DFT results

Q: What does ωB97X-D3(BJ) give for gaseous SrCp2⁺ (doublet, cation of: bis(cyclopentadienyl)strontium)?
A: The smallest strontium–carbon internuclear separation (central atom to ligand) is 2.688 Å, the longest centre–ligand distance r_max(Sr–C) is 2.938 Å and the angle at Sr between the Cp ring centers is 114 degrees.